Calculations on Si on the N site in beta-Si₃N₄ (N site with Si coordination number 3 and average bond distance 1.74 Å, supercell moment 1 μB for charge 0, 0 μB for charge -1, metastable atomic arrangement for charge 0) with DD-r2SCAN (remark: one charge is never the lowest (negative U); such values missed their lab check) yield a ΔE_rel at q = 0, initial geometry q = -1 of 1.05 eV, a HR factor, q = 0, starting at the q = -1 geometry of 35, an effective vibrational energy ħΩ of the charge 0 state along the 0/-1 configuration coordinate of 25 meV, a ΔE_rel at q = -1, initial geometry q = 0 of 1.16 eV, a HR factor, q = -1, starting at the q = 0 geometry of 35 and an effective vibrational energy ħΩ of the charge -1 state along the 0/-1 configuration coordinate of 28 meV. With HSE06, we obtain for the vacancy–H complex (V_O–Hᵢ) in InGaZnO₄ in P2/m (cation-ordered structure, O site coordinated by 1 Ga + 3 In, average distance 2.15 Å, total magnetic moment 0 μB for q = +3 and 1 μB for q = +2, metastable configuration for q = +2) (remark: one charge is never the lowest (negative U); the pair isn't bound at some charges; an unsure charge correction; such values missed their lab check) a ΔE_rel at q = +3, initial geometry q = +2 of 0.91 eV, a HR factor, q = +3, starting at the q = +2 geometry of 35, an effective vibrational energy ħΩ of the charge +3 state along the +3/+2 configuration coordinate of 21 meV, an effective vibrational energy ħΩ of the charge +2 state along the +3/+2 configuration coordinate of 18 meV and a luminescence band width at 0 K for capture of a hole by the defect with charge +2 of 0.43 eV.